First-principles data

compound	space group	theory	aggregate compressional wave velocity V_P [km s⁻¹]	transverse sound velocity v_t of the polycrystalline aggregate [km s⁻¹]	Θ_D (elastic) [K]	measured
galena (lead monosulfide)	Fm-3m, cubic	PBEsol	3.671	2.068	232.2	longitudinal speed of sound = 3450 m/s (300 K, ultrasonic pulse-echo), transverse speed of sound = 1910 m/s (NaCl type), Debye temperature = 227 K (200 K, calorimetric)